We ran r2SCAN+rVV10 on antipolar o-HfO₂ (Pbca) with 18.8% Fe cation substitution compensated by 4.69% vacancies on the O sublattice (stress-free, Hf₂₆Fe₆O₆₁ SQS supercell, one configuration) and found that its average Bader charge of Fe is 1.85 e, its average Bader charge of Hf is 2.72 e and its average Bader charge of O is -1.34 e.